Computed values

Cd2HfSnO6 (space group R3, No. 146), indium-on-tin substitution, on 1 of 4 sublattice sites | optPBE-vdW (remark: doubtful: the moment doesn't fit the electron count, so bands are partly filled on this k-mesh) | theoretical largest energy gap near the Fermi level 2.084 eV | theoretical energy separation between the highest filled and lowest empty states 0.000 eV
LT-TiPtGe, molybdenum-on-germanium substitution, on 1 of 8 sublattice sites | DD-r2SCANH | theoretical largest energy gap near the Fermi level 0.888 eV | theoretical energy separation between the highest filled and lowest empty states 0.888 eV | M_tot per cell 2 μ_B | largest local spin magnetic moment μ_spin 1.254 μ_B
ordered PbS0.75Se0.25 (space group Pmm2, No. 25), neutral selenium-on-sulfur antisite (site 1 of 2), simulation box of 32 atoms | HISS | theoretical largest energy gap near the Fermi level 1.026 eV | theoretical energy separation between the highest filled and lowest empty states 1.026 eV
ordered ZnSiP1.5As0.5 (space group C2, No. 5), tin-on-arsenic substitution, on 1 of 4 sublattice sites | DFT (r2SCAN) | theoretical largest energy gap near the Fermi level 0.764 eV | theoretical energy separation between the highest filled and lowest empty states 0.000 eV